DFT results

Formula & System & Method & Remark & Result \\
\hline
(111)-oriented Si slab terminated with one H per top atom and then given 5.2 Cl-for-H substitutions per nm² & recoil ejection of SiCl from the surface, outward momentum normal to the surface imparted to the entire SiCl moiety, attached via 3 Si–Si bonds with its Si lying 2.07 Å beneath the topmost atom, 1.15 nm² simulation cell, 0 K & r²SCAN+rVV10 on r²SCAN geometries & the same calculation in r2SCAN missed its lab check on differences between elements' cohesive energies & frozen-atom removal energy (to take neutral SiCl far away with every atom frozen) 6.48 eV \\
fluorinated α-Al2O3(0001), with 5.1 terminal F and 5.1 bridging F per nm² & recoil ejection of AlF from the surface, kick along the outward normal to the group AlF as a whole, which has 2 Al-O and 1 Al-F bonds to the surface and whose Al lies 1.61 Å below the highest atom, 1.37 nm² cell at 0 K & PBEsol on r²SCAN geometries & not checked against measurements & frozen-atom removal energy (to take neutral AlF far away with every atom frozen) 10.60 eV \\
α-cristobalite SiO2(101) with 4.9 OCH3 per nm² & recoil ejection of CH3 from the surface, COM kick to CH$_3$ along the outward normal, 1 C-O bond to slab, group's C at depth 1.02 Å from topmost atom, A$_{cell}$ = 1.63 nm², T = 0 K & r²SCAN+rVV10 on r²SCAN geometries & not checked against measurements & frozen-atom removal energy (to take neutral CH3 far away with every atom frozen) 4.63 eV \\
aminated monoclinic HfO2(001), with 3.8 bridging NH2 and 3.8 bridging OH per nm² & recoil ejection of OH from the surface, surface-normal impulse toward the vacuum on all of OH, linked to the slab by 2 O–Hf bonds, its O located 1.69 Å below the uppermost atom, 1.06 nm² cell at 0 K & r²SCAN+rVV10 on r²SCAN geometries & not checked against measurements & frozen-atom removal energy (to take neutral OH far away with every atom frozen) 6.82 eV \\
clean Ru(0001) surface after addition of 4.0 O/nm² & recoil ejection of O from the surface, outward normal impulse on an outermost oxygen atom bound to the surface via 3 ruthenium neighbors, 0.76 nm² simulation cell at 0 K & RPBE on r²SCAN geometries & the same calculation in r2SCAN missed its lab check on differences between elements' cohesive energies & frozen-atom removal energy (to take neutral O far away with every atom frozen) 5.68 eV \\
rearranged form of bare β-Si3N4(0001) & recoil ejection of N from the surface, outward normal impulse on an outermost nitrogen atom bound to the surface via 2 silicon neighbors, 1.50 nm² simulation cell at 0 K & r²SCAN+rVV10 on r²SCAN geometries & not checked against measurements & frozen-atom removal energy (to take neutral N far away with every atom frozen) 7.54 eV \\
H-terminated Si$_{0.5}$Ge$_{0.5}$(100)-(2×1) (one H per dimer atom) after addition of 3.3 HCl per nm² & recoil ejection of SiCl3 from the surface, COM kick to SiCl$_3$ along the outward normal, 1 Si-Ge bond to slab, group's Si at depth 1.19 Å from topmost atom, A$_{cell}$ = 1.22 nm², T = 0 K & HSE06 on r²SCAN geometries & not checked against measurements & frozen-atom removal energy (to take neutral SiCl3 far away with every atom frozen) 2.67 eV \\